When zirconium orthogermanate (ZrGeO4) (Cmmm) is calculated with AM05, the hole mass (harmonic mean over directions) is 1.733 m_e. When Mg4ZnTe5 (R3m) is calculated with PBEsol, the hole mass (harmonic mean over directions) is 0.354 m_e. We ran r²SCAN on ordered BaSe0.8Te0.2 (I4/m) and found that its hole mass (harmonic mean over directions) is 0.519 m_e. We ran r²SCAN on the cesium barium tantalum oxide CsBa2TaO5 (Immm) and found that its hole mass (harmonic mean over directions) is 2.472 m_e.